DFT results

* tetragonal BEuInS₄ (space group P4̄2c): r²SCAN+U, with Eu²⁺ and U = 5 eV band gap with the 4f electrons by r2SCAN+U 1.96 eV
* cubic EuO₄Sr₃ (space group Pm3̄m): r²SCAN+U, with Eu²⁺ and U = 5 eV band gap with the 4f electrons by r2SCAN+U 1.45 eV
* CsEuF3 (space group Pm-3m): r²SCAN+U, with Eu²⁺ and U = 5 eV band gap with the 4f electrons by r2SCAN+U 2.03 eV
* orthorhombic BrClEu₂F₂ (space group Pmma): r²SCAN+U, with Eu²⁺ and U = 5 eV band gap with the 4f electrons by r2SCAN+U 3.36 eV
* M'-gadolinium tantalate, U: 5, valence: 3: r²SCAN+U, with Gd³⁺ and U = 5 eV band gap with the 4f electrons by r2SCAN+U 4.50 eV
* orthorhombic EuGa₂Rh (space group Cmcm): r²SCAN+U, with Eu²⁺ and U = 5 eV band gap with the 4f electrons by r2SCAN+U 0.00 eV
* orthorhombic Eu₃F₅H (space group Amm2): r²SCAN+U, with Eu²⁺ and U = 5 eV band gap with the 4f electrons by r2SCAN+U 2.13 eV
* triclinic EuGa₂H₈ (space group P1̄): r²SCAN+U, with Eu²⁺ and U = 5 eV band gap with the 4f electrons by r2SCAN+U 2.80 eV
* monoclinic Eu₂F₂O₄S (space group C2): r²SCAN+U, with Eu²⁺ and U = 5 eV band gap with the 4f electrons by r2SCAN+U 3.23 eV
* trigonal Eu₂H₂S (space group P3̄m1): r²SCAN+U, with Eu²⁺ and U = 5 eV band gap with the 4f electrons by r2SCAN+U 0.05 eV
* orthorhombic EuO₃Sc (space group Pnma), U: 5, valence: 3: r²SCAN+U, with Eu³⁺ and U = 5 eV band gap with the 4f electrons by r2SCAN+U 1.97 eV
* tetragonal BeEuF₄ (space group I4₁/a): r²SCAN+U, with Eu²⁺ and U = 5 eV band gap with the 4f electrons by r2SCAN+U 3.92 eV
* cubic Eu₂H₆Os (space group Fm3̄m): r²SCAN+U, with Eu²⁺ and U = 5 eV band gap with the 4f electrons by r2SCAN+U 2.10 eV